{"formula": "V_O with added H near the a-HfO2/a-SiO2 interface", "case": "z = 0.8 Å into amorphous SiO2, with z = 0 at interface 1", "xc": "HSE06 hybrid DFT", "remark": "one site in one model; a metastable level; this method missed its lab check", "Fermi level above the amorphous HfO2 VBM at which charge states +1 and 0 have equal formation energy [eV]": 4.57}